DFT results

an O vacancy with added 2 H near the interface of amorphous HfO2 on amorphous SiO2, 0.3 Å into the amorphous HfO2 from interface 1 by TASK (remark: one site in one model; a metastable level in HSE06; the glass itself may hold the carrier; the same calculation in HSE06 missed its lab check) → E_t − E_v (+1/0), a-HfO₂ 0.81 eV, E_t − E_v (0/-1), a-HfO₂ 4.54 eV
O vacancy near the amorphous HfO₂/amorphous Al₂O₃ interface, a-HfO₂ side, 1.7 Å from interface 2, local coordination 1 Al + 2 Hf by r²SCAN (remark: one site in one model; the glass itself may hold the carrier; not converged with the cell's size; the same calculation in HSE06 missed its lab check) → E_t − E_v (0/-1), a-HfO₂ 4.01 eV